Within hybrid DFT (HSE06), a substitutional palladium impurity at the silicon site in zinc-blende SiGe (an ordered alloy, charge +1, spin 1/2, about C3v symmetry, nucleus: Si with 4 Ge at 2.40 Å, 5.99 Å from the atom with the most spin, mean of 3 alike) (remark: sensitive to the k-mesh) is found to have a net spin on the atom (in its Voronoi cell) of 0.014 electrons, a net s spin on the atom (in its PAW sphere) of 0.001 electrons and a net p spin on the atom (in its PAW sphere) of 0.005 electrons. CH₂NH₂(ads) → CHNH₂(ads) + H(ads) on Al/Cu-terminated η2-CuAl(001) in the b < c < a axis setting was studied in optB88-vdW//rev-vdW-DF2 (remark: not checked against measurements), where its reaction energy (each species adsorbed separately) equals 0.75 eV. cubic indium(III) arsenide (InAs) [F4̄3m] (in tension along [211], other stresses relaxed) was studied in DFT-PBEsol, where its true tensile stress (at 15% tensile strain) equals 8.98 GPa, its true tensile stress (at 17.5% tensile strain) equals 9.70 GPa, its true tensile stress (at 20% tensile strain) equals 10.1 GPa, its true tensile stress (at 21.3% tensile strain) equals 10.2 GPa, its true tensile stress (at 22.5% tensile strain) equals 10.2 GPa and its true tensile stress (at 23.8% tensile strain) equals 9.94 GPa. Within hybrid DFT (HSE06), (V_O + F) near the interface of polar-oriented GaN with overlying SiO₂ (1.2 Å into the amorphous SiO2 from interface 1, the Ga face, (0001), of GaN against SiO2) (remark: one site in one model; a metastable level; this method missed its lab check) is found to have a transition level above valence band of GaN (+1/0) of 3.10 eV. The reaction Si-O + H2 → Si-H + H-O of one molecule with one Si-O bond in La₂Si₂O₇ (amorphous) (at one 1.64 Å bond picked for a low product, with the attacked Si bonded to 4 O, and the leaving O to 1 Si and 2 La at angles of 96° and 108° to the bond) was studied in r2SCAN+rVV10 (remark: this method missed its lab check on reaction energies; a learned potential made the glass; other bonds change too; the search is unsure in glasses with a metal), where its reaction energy (from the free gas and the empty glass, negative if favourable) equals 0.36 eV. Within r2SCAN+rVV10//rev-vdW-DF2, the surface step Rh(acac)(CO)₂* → Rh(CO)₂* + acac* on the rhodium (111) surface predosed with 15.9 Zn per nm² (1.57 nm² cell, acac: acetylacetonate) (remark: the same calculation in rev-vdW-DF2 missed its lab check on clean surfaces' barriers; the saddle is mainly another motion than the bond's breaking; the slab's lower magnetic state isn't used) is found to have an activation barrier from the adsorbed reactant of 0.03 eV and an energy of the transition state relative to the gas-phase reactant of -1.11 eV. Within r2SCAN+rVV10, one Ar atom in SnO₂ (amorphous) (at one cell's lowest site, centred 2.06 Å from the nearest atom of the undisturbed glass, closest contact Ar to O 2.70 Å, at rest) (remark: a learned potential made the glass; bonds of the glass change) is found to have a Bader charge of Ar of -0.02 e, a largest displacement of an atom of the glass of 1.41 Å, a strain energy of the glass of 1.30 eV and a strain energy that stays once the gas is removed of 0.72 eV. Within DFT (r2SCAN), an O atom (bonded to 2 In and 2 Ga; 3.91 Å from the defect) at interstitial H (charge +1; as a hydroxyl; nearest metals Ga at 2.3 Å, Ga at 2.4 Å, Ga at 2.7 Å, Ga at 3.0 Å and Ga at 3.0 Å) in amorphous InGaZnO_x (In/Ga/Zn molar ratio 1/4/1) (remark: such values missed their lab check; a learned potential made the glass) is found to have a quadrupole coupling C_Q of ¹⁷O of 4.09 MHz and a field-gradient asymmetry η of 0.29.